Within HISS+SOC, the (110) surface of Pb2Sn2S3Se (P4mm) (5.9 Å film) is found to have an electron affinity of 3.0 eV.
An ultrathin sheet of CrPS3Te (C2/m, monoclinic) (number of layers: 1) was studied in mTASK, where its electron affinity equals 4.6 eV.